Computed values

- Al1 Cu2 Ga1 Se4 in I-4, #82: r²SCAN magnetic moment per atom 0.00 μ_B/atom
- Al1 Rh2 Ti1 in I4/mmm, #139: r²SCAN heat of formation -1.08 eV per atom
- Dy1 Ga1 O3 in P63cm, #185: r²SCAN bulk modulus B 178 GPa
- Si9O2N6 in P21, neutral N vacancy, N-rich: r²SCAN formation energy E_f 5.07 eV
- Nb1 Re4 Ta4 W1 (100) surface in I4/mmm, #139: r²SCAN surface energy 3.33 J m-2
- Ti3Mo2B4C4 in R-3m: GGA-PBEsol heat of formation -0.54 eV per atom
- B1 Fe4 Ge2 in I4/mcm, #140: r²SCAN calculated density 7.51 g/cm³, E_coh per atom 4.72 eV per atom, DOS(EF) 0.542 per eV per atom
- Ga1 Li1 S3 Si1 Te1 in P1, #1: HSE calculated minimum direct band gap 3.61 eV, calculated fundamental gap including spin–orbit effects 3.38 eV
- L10 PdAu (201) surface: r²SCAN surface energy 1.40 J m-2
- Hg1 Li2 S2 Si1 Te2 in C2, #5: HSE calculated minimum direct band gap 2.02 eV, calculated fundamental gap including spin–orbit effects 1.89 eV
- rock-salt InSe: r²SCAN+rVV10 calculated density 6.50 g/cm³, energy relative to competing phases 98 meV/atom, E_coh per atom 3.23 eV per atom, DOS(EF) 0.50 per eV per atom [lab value: InSe (phase not stated): density = 5.55 g/cm³]
- Pt2 Ta1 Ti1 (111) surface in P4/mmm, #123: r²SCAN WF 4.56 eV
- Ge1 Ni2 Sb1 in Pmma, #51: r²SCAN bulk modulus B 139 GPa
- Ag1 Ba6 S5 in P-3m1, #164: r²SCAN+rVV10 bulk modulus B 40 GPa
- Al1 Te1 in R-3m, #166: HSE06+D3 mean atomic volume 29.5 Å3/atom
- Ca16 F1 O31 Si7 Tl1 in Pm, #6: PBE0 calculated density 3.28 g/cm³, energy relative to competing phases 38 meV/atom
- Fe6 Sn23 in Fm-3m, #225: r²SCAN mean atomic volume 23.0 Å3/atom
- Ru1 Si64 in P-43m, #215: r²SCAN modulus of elasticity in shear 66 GPa, elastic modulus 162 GPa
- In1 S4 Sc8 in I4/m, #87: r²SCAN calculated density 3.72 g/cm³, energy relative to competing phases 81 meV/atom, E_coh per atom 4.92 eV per atom, DOS(EF) 0.38 per eV per atom
- CuAu-type In0.5Ga0.5As: r²SCANh mean atomic volume 25.3 Å3/atom
- NaAg3Th2O6 in C2/m: r²SCAN modulus of elasticity in shear 18 GPa, elastic modulus 49 GPa
- Al1 Cu1 I4 in I-4, #82: r²SCAN+rVV10 magnetic moment per atom 0.00 μ_B/atom
- Cu1 Mo6 Te8 in P-1, #2: r²SCAN calculated bandgap energy 0.00 eV
- Ir1 Si1 Te1 in P21/c, #14: r²SCAN+rVV10 calculated density 9.98 g/cm³, E_coh per atom 5.35 eV per atom
- B12 Si2 Sm3 in Cmmm, #65: r²SCAN modulus of elasticity in shear 100 GPa, elastic modulus 249 GPa
- Sr23SiO24 in Cm: r²SCAN modulus of elasticity in shear 44 GPa, elastic modulus 112 GPa
- ordered W0.5Mo0.5O3 in Pmn21, #31: BEEF-vdW heat of formation -2.00 eV per atom
- Ge7 Hf6 Pt7 Sc1 in R3, #146, neutral hafnium monovacancy (VHf): r²SCAN vacancy-induced Δμ_tot 0.00 μB
- TaGaAs in P4/nmm: r²SCAN calculated density 10.69 g/cm³, energy relative to competing phases 82 meV/atom, E_coh per atom 4.95 eV per atom, DOS(EF) 0.36 per eV per atom
- F7 Nb1 Xe1 in P21/c, #14: r²SCAN+rVV10 mean atomic volume 17.1 Å3/atom
- LiBaYS3 in Cmcm: r²SCAN magnetic moment per atom 0.00 μ_B/atom
- N7 Ti5 in P4/mmm, #123: r²SCAN bulk modulus B 221 GPa